Computed values

Crystal  Symmetry  System  measured  Theory  Remark  Result
tetragonal Ru2Ni3Zn  P4/mmm  -  -  MACE-MPA-0 (machine-learned potential)  -  bulk modulus B_0 211 GPa
hexagonal gallium arsenide  P6_3mc  with the lattice vectors of GaP  unstrained GaAs (zincblende, F-43m): band gap = 1.43 eV  HSE06  -  computed direct gap E_g,dir 1.819 eV
cubic cesium thallium trichloride  Fm-3m  -  -  PBE  -  harmonic mean of the directional hole effective masses 0.592 mₑ
orthorhombic lead zirconate  Amm2  (100) biaxial strain, ε = +1.5%  -  PBE  -  computed direct gap E_g,dir 2.871 eV
In2PAs  P3m1  -  -  GFN1-xTB (tight binding)  -  bulk modulus B_0 60 GPa
tetragonal Ba2RuSnO6  P4/mmm  -  -  PBEsol  -  D(E) averaged from about 0.2 eV below to about 0.2 eV above E_F 0.453 states/eV per atom
cubic AgCu2Sn  F-43m  at 16 GPa  -  PW91  -  D(E) averaged from about 0.2 eV below to about 0.2 eV above E_F 0.203 states/eV per atom; average v_F 12.95 10⁵ m/s
Pt2GeSi  P21/m  +3% biaxial strain in the (010) plane, other dimensions held  -  PBEsol  -  D(E) averaged from about 0.2 eV below to about 0.2 eV above E_F 0.280 states/eV per atom; strain energy 30.31 meV/atom; mean biaxial stress (tension positive) 9.769 GPa
rhombohedral Cd5Zn2SSe6  R3m  (10-10) biaxial strain, ε = +1.5%  -  PBE  -  harmonic mean of the directional hole effective masses 0.255 mₑ
trigonal Sn4C3Ge  P3m1  -  -  vdW-DF-cx  -  average volume per atom 19.3 Å³/atom
cubic ordered InSb0.25P0.75  P-43m  (001) biaxial strain, ε = +0.8%  -  GFN1-xTB (tight binding)  -  lowest q = 0 optical phonon frequency ν_opt (minus sign if imaginary) 25.03 cm-1
tetragonal Sr3HfTiO7  I4mm  -  -  r2SCAN  doubtful: it includes the strain energy of another functional's geometry  formation enthalpy -3.51 eV per atom
cubic ZrTa  Pm-3m  -  -  PBE  doubtful: it includes the strain energy of another functional's geometry  formation enthalpy 0.24 eV per atom
trigonal SnHfSi2O8  P3m1  with the lattice vectors of SnGeSi2O8  -  PBE  -  effective mass of electrons 0.71 mₑ
Pb3ZnS4  R-3m  at 0.5 GPa  -  PBEsol  -  average volume per atom 22.8 Å³/atom
orthorhombic LaHfPt2  Amm2  -  -  PET-OMAD-S (machine-learned potential)  -  lowest q = 0 optical phonon frequency ν_opt (minus sign if imaginary) 57.47 cm-1